Computed values

| compound | functional | remark | thermochemical threshold energy at 0 K [eV] |
|---|---|---|---|
| dissociative electron capture by Zn(OAc)2 in the gas phase giving Zn(OAc) + OAc⁻ | PBE0-D3(BJ)//ωB97X-D3(BJ) | not checked against measurements | 1.20 |
| the gas-phase dissociative ionization e⁻ + GaF2(OH) → GaF2⁺ + OH + 2 e⁻ | r2SCAN-D4//ωB97X-D3(BJ) | not checked against measurements | 13.45 |